Simulation summary

We ran HSE06 on r2SCAN geometries on a Ga atom (bonded to 4 O at 1.81 to 1.90 Å) in a-InGaO (In:Ga = 1:5) (defect-free quenched configuration #1) (remark: such values missed their lab check; a learned potential made the glass) and found that its ⁷¹Ga C_Q is 22.5 MHz.
We ran r2SCAN+rVV10 on Ruddlesden-Popper Sr5Ti4O13 ((001) film at +3% biaxial strain, space group Cmc21, the ideal Ruddlesden-Popper cell's axes a ≤ b) (remark: not checked against measurements) and found that its mean polar off-centring of titanium along the a axis is 0.125 Å, its mean Ti polar displacement along the b axis is 0.125 Å and its polar displacement parallel to c averaged over titanium sites is 0.000 Å.
We ran transition-state theory on optB88-vdW//r2SCAN+rVV10 on tetraisopropoxohafnium adsorbed on a full inhibitor layer of acetylacetone (enol) (bound by Hacac + NH2* → C5H7O2* + NH3; 3.4 per nm²), less one molecule per cell, on a-Si$_{3}$N$_{4}$ with 4.3 NH$_{2}$/nm² and 4.3 NH/nm² (A = 1.16 nm², P = 10 Pa) (remark: not checked against measurements; crowded by its periodic images; one patch of a glass that a learned potential made; the slab has a lower form; with estimated vibrations) and found that its log10 of the fractional coverage of physisorbed or chemisorbed intact molecules in equilibrium with the gas at 250 °C, not counting reactions is -4.2.
When the gas-phase dissociation AlH(NEtMe2) → Al(NEtMe2) + H is calculated with PBE0-D3(BJ)//ωB97X-D3(BJ) (remark: not checked against measurements), the 0 K bond dissociation energy is 2.92 eV.
We ran r2SCAN+rVV10//rev-vdW-DF2 on the decomposition of surface-bound CHCHCHCCCHO to surface-bound CHCHCHCCCO and hydrogen adatom on Ru(10$\bar{1}$1) (remark: the same calculation in rev-vdW-DF2 missed its lab check) and found that its forward activation barrier from the adsorbed reactant is 1.08 eV.
We ran rev-vdW-DF2 on Ni(PF3)2 adsorbed on Si-terminated NiSi2(111) (remark: this method missed its lab check) and found that its E$_{f}$ (vs. Ni(s), HF(g), PH$_{3}$(g), H$_{2}$(g)) is -4.72 eV.
When $\mathrm{Sn_{Ti}}$ in anatase TiO$_{2}$ (I4$_{1}$/amd) (lowest-energy configuration for each charge state) is calculated with DD-r2SCAN (remark: the supercell may bias an open shell's anisotropy; not checked against measurements), the rate of change of the formation energy with equibiaxial tensile strain in (001), charge +1, Fermi level at the top of the valence band is -77 meV/%, the lowest slope of formation energy vs. tensile strain among defect orientations, uniaxial stress along [100], charge +1, Fermi level at the valence band maximum is -68 meV/% and the formation energy change per unit tensile strain under [100] uniaxial stress, highest value over orientations, q = +1, E$_{F}$ at the valence band maximum is 6 meV/%.
When OH adsorbed on Cl-terminated Si(100)-(2×1) with one Cl per dimer atom (non-dissociative adsorption, θ = 0.85 nm⁻²) is calculated with HSE06-D3//r2SCAN+rVV10 (remark: not checked against measurements; at best metastable, as a reacted form is lower in r2SCAN+rVV10; a bond of the surface opens), the adsorption energy (negative if bound) is -2.65 eV.